Q: What does rev-vdW-DF2 give for CHCHCHCCHO adsorbed on the Cu(111) surface?
A: The shortest C–Cu bond length between adsorbate and surface is 2.05 Å, the shortest O–Cu bond length between adsorbate and surface is 2.01 Å, the maximum C–C bond distance in the adsorbate is 1.44 Å and the length of the C–O bond in the adsorbed state is 1.26 Å.